[r²SCAN] Fe3Ir (P63/mmc): volume = 12.6 Å³/atom